crystal, symmetry, system, theory, remark, result
monoclinic HfO2, P21/c, "Zr on Hf's site next to interstitial Cu, charge +2, spin 1/2, about C1 symmetry, nucleus: Hf with 7 O at 2.04 to 2.23 Å and 1 Cu at 2.55 Å, 2.55 Å from the atom with the most spin, the lower in isotropic coupling's size of 2 such", HSE06, -, integrated spin magnetization in the atom's Voronoi volume -0.005 electrons; atomic d spin population ρ_d (PAW sphere) -0.004 electrons
4H-silicon carbide, -, "interstitial Mo, 4H polytype, charge +3, spin 3/2, about C3v symmetry, nucleus: Si with 4 C at 1.88 to 1.91 Å, 3.69 Å from the atom with the most spin, mean of 3 alike", r²SCAN on HSE06 geometries, the ground state is unsure, integrated spin magnetization in the atom's Voronoi volume 0.012 electrons